Computed values

| formula | space group | theory | result |
|---|---|---|---|
| RuSiP | P21/c, No. 14 | r2SCAN meta-GGA | magnetic moment per atom 0.00 Bohr magnetons per atom |
| Tl4(OH)Cl3 | R3, No. 146 | vdW-DF-cx | density 6.63 g/cc; decomposition energy (negative if stable) 27 meV/atom |